DFT results

Cd5S3Se2 (space group I-4m2), uniaxial strain ε = +1% along [001] by r²SCAN → energy relative to the unstrained cell 0.213 meV/atom, uniaxial stress, positive in tension 0.259 GPa
Tl2PdHgCl6 (thallium palladium mercury chloride) (space group C2/m), sheared by +3% between the [001] and [010] axes by GGA-PBEsol → energy relative to the unstrained cell 0.583 meV/atom, shear stress 0.224 GPa
Ga2MoWO8F2 (space group P-4m2), uniaxial strain ε = +1.6% along [100] by GGA-PBEsol → energy relative to the unstrained cell 1.860 meV/atom, uniaxial stress, positive in tension 2.839 GPa
Al2NP (space group Pmc21), -3% biaxial strain parallel to (010) by GGA-PBEsol → energy relative to the unstrained cell 19.30 meV/atom, mean in-plane stress, positive in tension -7.011 GPa
MgHgZnCdTe4 (space group Cm), -3% (010) biaxial strain, out-of-plane dimension fixed by GGA-PBEsol → energy relative to the unstrained cell 18.03 meV/atom, mean in-plane stress, positive in tension -3.087 GPa
titanium monosulfide (TiS) (space group P63/mmc), -2.4% (10-10) biaxial strain, out-of-plane dimension fixed by MACE-MPA-0 (machine-learned potential) → energy relative to the unstrained cell 26.59 meV/atom, mean in-plane stress, positive in tension -12.70 GPa
SnSi3 (tin silicide) (space group Cmcm), -1.5% biaxial strain parallel to (100) by GFN1-xTB (tight binding) → energy relative to the unstrained cell 3.705 meV/atom, mean in-plane stress, positive in tension -1.504 GPa
TiSiC2 (space group P-4m2), +2.4% strain along the [100] axis, no transverse cell relaxation by SCAN → energy relative to the unstrained cell 7.161 meV/atom, uniaxial stress, positive in tension 8.286 GPa
lead metasilicate (PbSiO3) (space group Pm-3m), -4.5% (001) biaxial strain, out-of-plane dimension fixed by rMS-RPBEl → energy relative to the unstrained cell 70.95 meV/atom, mean in-plane stress, positive in tension -26.86 GPa
CdMg3S2Te2 (space group Pm), +1.5% biaxial strain in the (001) plane, other dimensions held by GGA-PBEsol → energy relative to the unstrained cell 3.859 meV/atom, mean in-plane stress, positive in tension 1.428 GPa
Cu2AlBS4 (space group I-4), +0.8% biaxial strain parallel to (001) by SevenNet-0 (machine-learned potential) → energy relative to the unstrained cell 0.699 meV/atom, mean in-plane stress, positive in tension 0.847 GPa
B8 magnesium telluride, -3% biaxial strain parallel to (11-20) by GGA-PBEsol → energy relative to the unstrained cell 13.40 meV/atom, mean in-plane stress, positive in tension -2.813 GPa
CsKPbF6 (cesium potassium lead fluoride) (space group P3m1), -2% biaxial strain parallel to (0001) by OFR2 → energy relative to the unstrained cell 2.184 meV/atom, mean in-plane stress, positive in tension -1.044 GPa
YScIn2N4 (yttrium scandium indium nitride) (space group P4/mmm), +3.6% biaxial strain parallel to (001) by rSCAN → energy relative to the unstrained cell 30.31 meV/atom, mean in-plane stress, positive in tension 9.455 GPa
Li2MgZnN2 (lithium magnesium zinc nitride) (space group R3m), sheared by +3% between the [11-20] and [1-100] axes by GGA-PBEsol → energy relative to the unstrained cell 2.410 meV/atom, shear stress 2.611 GPa
Ti3Si4C7 (space group R3m), -1% biaxial strain parallel to (10-10) by r²SCAN+D3(BJ) → energy relative to the unstrained cell 3.199 meV/atom, mean in-plane stress, positive in tension -4.566 GPa
coesite (silica) (space group C2/c), +1% biaxial strain parallel to (010) by GGA-PBEsol → energy relative to the unstrained cell 1.620 meV/atom, mean in-plane stress, positive in tension 2.234 GPa
SrCaBi4O8 (strontium calcium bismuth oxide) (space group Cm), +1.2% biaxial strain parallel to (100) by r²SCAN+D4 → energy relative to the unstrained cell 1.455 meV/atom, mean in-plane stress, positive in tension 1.094 GPa
LaYO4 (space group P1), +3% biaxial strain in the (010) plane by GGA-PBEsol → energy relative to the unstrained cell 13.57 meV/atom, mean in-plane stress, positive in tension 4.972 GPa
weberite-type La3TaO7 (space group Cmcm), uniaxial strain ε = +0.5% along [100] by r²SCAN+D3(BJ)+SOC → energy relative to the unstrained cell 0.209 meV/atom, uniaxial stress, positive in tension 0.907 GPa
calcium fluoride (CaF2) (space group Fm-3m), uniaxial strain ε = -0.75% along [111] by GGA-PBEsol → energy relative to the unstrained cell 0.302 meV/atom, uniaxial stress, positive in tension -0.676 GPa
BeO (space group P42/mnm), +2.4% biaxial strain in the (001) plane by PET-OMat-S+D3(BJ) (machine-learned potential) → energy relative to the unstrained cell 11.02 meV/atom, mean in-plane stress, positive in tension 10.26 GPa
strontium dialuminate (SrAl4O7) (space group C2/c), uniaxial strain ε = +1% along [010] by SevenNet-0 (machine-learned potential) → energy relative to the unstrained cell 0.655 meV/atom, uniaxial stress, positive in tension 1.564 GPa
Zn5Se4Te (space group I-4m2), -1% biaxial strain parallel to (100) by r²SCAN+D4 → energy relative to the unstrained cell 1.762 meV/atom, mean in-plane stress, positive in tension -1.207 GPa
B3PAsSb (space group P3m1), -2.25% biaxial strain parallel to (0001) by GGA-PBEsol → energy relative to the unstrained cell 16.25 meV/atom, mean in-plane stress, positive in tension -8.393 GPa
In5PSb4 (space group R3m), +3% biaxial strain parallel to (0001) by HSE → energy relative to the unstrained cell 17.31 meV/atom, mean in-plane stress, positive in tension 2.674 GPa
Ra2AuInO4 (radium gold indium oxide) (space group P4/mmm), -0.75% biaxial strain parallel to (110) by GGA-PBEsol → energy relative to the unstrained cell 1.231 meV/atom, mean in-plane stress, positive in tension -1.425 GPa
WMo2S4Te2 (space group Cm), uniaxial strain ε = +2% along [010] by PET-OMat-S+D3(BJ) (machine-learned potential) → energy relative to the unstrained cell 4.061 meV/atom, uniaxial stress, positive in tension 3.163 GPa
cesium silver bismuth chloride double perovskite, -2.4% biaxial strain parallel to (001) by MACE-MPA-0 (machine-learned potential) → energy relative to the unstrained cell 4.408 meV/atom, mean in-plane stress, positive in tension -1.003 GPa
MgCd3S4 (magnesium cadmium sulfide) (space group P3m1), +3% strain along the [0001] axis, no transverse cell relaxation by GGA-PBEsol → energy relative to the unstrained cell 6.147 meV/atom, uniaxial stress, positive in tension 2.699 GPa
potassium telluride (K2Te) (space group Fm-3m), +4.5% strain along the [001] axis, no transverse cell relaxation by WC → energy relative to the unstrained cell 6.877 meV/atom, uniaxial stress, positive in tension 1.083 GPa
Na2GeN2 (space group I4/mmm), -0.75% biaxial strain parallel to (100) by SOGGA → energy relative to the unstrained cell 0.769 meV/atom, mean in-plane stress, positive in tension -0.927 GPa